DFT results

RbPbSbBr4Cl2 (#5) | revTPSS (remark: doubtful) | hole mass (harmonic mean over directions) 3.946 m_e